DFT results

| Formula | Symmetry | System | Method | Remark | Result |
|---|---|---|---|---|---|
| rhombohedral cesium triiodogermanate | - | element: Cs | PBEsol, harmonic | - | PBEsol frequency of the lowest zone-center optical mode (imaginary shown as negative) 28 1/cm; PBEsol maximum zone-center phonon frequency without the nonanalytic term 103 1/cm; lowest cell-doubling zone-boundary phonon frequency from PBEsol (imaginary frequencies given as negative) -1 1/cm; PBEsol highest phonon frequency ω$_{max}$ 161 1/cm |
| Na$_2$AgAs | Cmcm, orthorhombic | - | mBJ | - | calculated E$_g$^dir − E$_g$ (mBJ) 0.16 eV |
| K$_3$SrSn | Cmcm, orthorhombic | - | time-dependent LDA | - | main peak position of the TDDFT energy-loss function 7.4 eV |
| ZnSn$_2$As$_3$ | Imm2, orthorhombic | - | r²SCAN+rVV10 | - | formation energy per atom -0.10 eV/atom |
| HgZrO$_3$ | C2/m, monoclinic | - | r²SCAN+D4 | - | volume 16.1 A^3/atom |
| LaAuPb$_5$ | P4/mmm, tetragonal | - | DFT (r2SCAN) | - | magnetization M 0.00 μB per atom |
| ScMgAuZn | F-43m | - | DFT (r2SCAN) | - | formation energy per atom -0.57 eV/atom |
| NaBa$_3$Ir$_4$ | P6$_3$/mmc, hexagonal | - | r²SCAN+rVV10 | - | formation energy per atom -0.07 eV/atom |
| Ba$_2$Ag$_3$Cd | Imm2, orthorhombic | - | DFT (r2SCAN) | - | formation energy per atom -0.29 eV/atom |
| WMoO$_6$ | Pc, monoclinic | - | DFT (r2SCAN) | without LO-TO splitting | maximum zone-center phonon frequency (no LO-TO splitting) 1046 1/cm |
| K$_2$SnI$_6$ | I4/m, tetragonal | - | hybrid DFT (HSE06) | - | calculated band gap 1.39 eV |
| Sr$_4$Ga$_3$GeN$_2$ | Pm, monoclinic | - | r²SCAN+rVV10 | - | calculated band gap 0.00 eV |
| chalcopyrite GaAlAs2 | I-42d | - | the Wannier-Mott model (on r²SCAN's masses and permittivity) | - | effective Bohr radius of the Mott-Wannier exciton 79.8 Å; exciton binding energy E$_b$ (Wannier–Mott model) 0.009 eV |
| LiYH2O | P4/mbm | - | DFT (r2SCAN) | - | pressure coefficient of the highest zone-center phonon frequency 12.64 cm⁻¹ per GPa; Grüneisen constant of the highest-wavenumber vibration at the Brillouin zone centre 1.02; pressure shift rate dν/dP of the highest-wavenumber Raman band 14.59 cm⁻¹ per GPa; min. mode Gruneisen parameter at Γ (wavenumbers over 50 cm⁻¹) -0.46; bulk modulus K under hydrostatic loading 108 GPa; maximum zone-center phonon frequency without the nonanalytic correction 1334 1/cm |
| Ti$_4$InC$_2$S | P$\bar{6}$m2, hexagonal | - | DFT (r2SCAN) | - | ρ$_{calc}$ 5.45 g/cm3; energy relative to the most stable decomposition products -1 meV per atom; total DOS at the Fermi energy 0.27 per eV per atom |
| TlLuO$_2$ | R$\bar{3}$m, rhombohedral | - | DFT (r2SCAN) | - | electron effective mass m* 0.54 m_0 |